{"compound": "KLiMg2Bi2", "space_group": "P4mm", "method": "GW (G0W0@r2SCAN)", "computed band-gap energy [eV]": 1.13}
{"compound": "trigonal Hg2Mg2SeTe3", "space_group": "P3m1", "method": "DFT (PBEsol)", "lowest ω_opt(Γ) (< 0 if imaginary) [cm⁻¹]": 20.46}